Simulation summary

compound; space group; theory; remark; E_surf [J/m²]
orthorhombic Pt2TiO6 (031); Pmn21; r²SCAN+U; may be polar; 1.37